Calculated properties

MACE-MPA-0 (machine-learned potential) gives Cu3AsO2Se2 (C2, no. 5) a heat of formation of -0.5 eV atom⁻¹.